Computed values

| Crystal | Symmetry | Case | Functional | Result |
|---|---|---|---|---|
| rhombohedral La₂Rh₃Cd | No. 166 | - | GGA-PBEsol | elastic constant C33 210.7 GPa; elastic constant C44 27.23 GPa; Poisson's ratio (Hill average) 0.364; longitudinal speed of sound in a polycrystal 4.129 km/s; transverse speed of sound in a polycrystal 1.907 km/s; elastic Debye temperature 237.7 K |
| CsPbCO3F | P-6m2 | - | GGA-PBEsol | elastic constant C33 88.35 GPa; elastic constant C44 13.40 GPa; Poisson's ratio (Hill average) 0.352; longitudinal speed of sound in a polycrystal 3.550 km/s; transverse speed of sound in a polycrystal 1.698 km/s; elastic Debye temperature 218.2 K |
| trigonal ScAl₆GaN₈ | No. 156 | - | GGA-PBEsol | elastic constant C33 332.9 GPa; elastic constant C44 68.79 GPa; Poisson's ratio (Hill average) 0.293; longitudinal speed of sound in a polycrystal 9.241 km/s; transverse speed of sound in a polycrystal 5.004 km/s; elastic Debye temperature 747.1 K |
| Zr3Au2 | I4/mmm | - | GGA-PBEsol | elastic constant C33 172.2 GPa; elastic constant C44 77.31 GPa; Poisson's ratio (Hill average) 0.312; longitudinal speed of sound in a polycrystal 4.214 km/s; transverse speed of sound in a polycrystal 2.204 km/s; elastic Debye temperature 270.9 K |
| Hf2S3Te | P3m1 | - | rVV10 | elastic constant C33 42.64 GPa; elastic constant C44 9.77 GPa; Poisson's ratio (Hill average) 0.245 |
| tetragonal Cs₂KSnOF₅ | No. 107 | - | GGA-PBEsol | elastic constant C33 55.06 GPa; elastic constant C44 14.27 GPa; Poisson's ratio (Hill average) 0.279; longitudinal speed of sound in a polycrystal 3.496 km/s; transverse speed of sound in a polycrystal 1.936 km/s; elastic Debye temperature 238.7 K |
| RbNbO3 | R3m | on the lattice of KNbO3 | HSE | elastic constant C33 261.1 GPa; elastic constant C44 35.53 GPa; Poisson's ratio (Hill average) 0.350; longitudinal speed of sound in a polycrystal 5.829 km/s; transverse speed of sound in a polycrystal 2.800 km/s; elastic Debye temperature 398.9 K |
| Fr3HBr2 | P-3m1 | on the lattice of Fr3HCl2 | HSE | elastic constant C33 19.18 GPa; elastic constant C44 11.37 GPa; Poisson's ratio (Hill average) 0.319; longitudinal speed of sound in a polycrystal 2.002 km/s; transverse speed of sound in a polycrystal 1.032 km/s; elastic Debye temperature 98.28 K |
| rhombohedral Hf₅ZrSe₃ | No. 146 | - | r²SCAN | elastic constant C33 230.4 GPa; elastic constant C44 89.49 GPa; Poisson's ratio (Hill average) 0.328; longitudinal speed of sound in a polycrystal 4.131 km/s; transverse speed of sound in a polycrystal 2.091 km/s; elastic Debye temperature 252.4 K |
| rhombohedral BiInCl₆ | No. 148 | - | GGA-PBEsol | elastic constant C33 44.73 GPa; elastic constant C44 20.55 GPa; Poisson's ratio (Hill average) 0.248; longitudinal speed of sound in a polycrystal 3.168 km/s; transverse speed of sound in a polycrystal 1.833 km/s; elastic Debye temperature 203.7 K |
| tetragonal Sc₂FeAl₄Ge₂ | No. 139 | - | r²SCAN | elastic constant C33 202.6 GPa; elastic constant C44 55.83 GPa; Poisson's ratio (Hill average) 0.249; longitudinal speed of sound in a polycrystal 6.504 km/s; transverse speed of sound in a polycrystal 3.760 km/s; elastic Debye temperature 483.8 K |
| Zr8Ru3Pd | P4/mmm | - | r²SCAN | elastic constant C33 185.1 GPa; elastic constant C44 62.81 GPa; Poisson's ratio (Hill average) 0.309; longitudinal speed of sound in a polycrystal 5.183 km/s; transverse speed of sound in a polycrystal 2.724 km/s; elastic Debye temperature 338.2 K |
| Cu2ZnGaTe4 | I-4 | - | GGA-PBEsol | elastic constant C33 74.78 GPa; elastic constant C44 27.35 GPa; Poisson's ratio (Hill average) 0.343; longitudinal speed of sound in a polycrystal 3.709 km/s; transverse speed of sound in a polycrystal 1.815 km/s; elastic Debye temperature 204.1 K |
| Ca2SiO4 | I4/mmm | at 16 GPa | vdW-DF3-opt2 | elastic constant C33 434.7 GPa; elastic constant C44 110.8 GPa; Poisson's ratio (Hill average) 0.268; longitudinal speed of sound in a polycrystal 9.918 km/s; transverse speed of sound in a polycrystal 5.586 km/s; elastic Debye temperature 863.8 K |
| hexagonal La₂PdNiSn₂ | No. 187 | - | HSE | elastic constant C33 63.10 GPa; elastic constant C44 40.39 GPa; Poisson's ratio (Hill average) 0.316; longitudinal speed of sound in a polycrystal 3.811 km/s; transverse speed of sound in a polycrystal 1.975 km/s; elastic Debye temperature 227.1 K |
| rhombohedral Fe₆IrAl | No. 166 | - | GGA-PBEsol | elastic constant C33 397.6 GPa; elastic constant C44 70.94 GPa; largest spin moment on one atom 2.454 μB; Poisson's ratio (Hill average) 0.319; longitudinal speed of sound in a polycrystal 5.658 km/s; transverse speed of sound in a polycrystal 2.916 km/s |